Calculated properties

| crystal | symmetry | case | functional | closest indium–phosphorus distance, charge state 0 [Å] | off-center distance of the In dopant, charge state 0 [Å] |
|---|---|---|---|---|---|
| Ga3AlP4 | P-43m | In on Ga's site, an ordered alloy | HSE06 | 2.49 | 0.00 |